Calculated properties

| Formula | Symmetry | Functional | Elastic shear modulus [GPa] | Young's modulus of elasticity [GPa] |
|---|---|---|---|---|
| KTlLa2Se4 | R-3m | r2SCAN+rVV10 | 22 | 55 |
| monoclinic C2ScZr3 | P2/m, monoclinic | r²SCAN | 72 | 180 |
| triclinic Cs4S3Sb4Se4Te | P-1, triclinic | r2SCAN+rVV10 | 9 | 24 |
| rhombohedral As6KTe2Th3Y4 | R-3m, rhombohedral | PBEsol | 38 | 95 |
| monoclinic CaFeO5Si | C2/c, monoclinic | r²SCAN | 56 | 147 |
| monoclinic Ge4HfO12Pb | C2/m, monoclinic | r2SCAN+rVV10 | 118 | 300 |
| garnet-type Li3O12Te2Y3 | - | r²SCAN | 78 | 195 |
| Ca2Mg2SeS3 | P2/c | r²SCAN | 43 | 107 |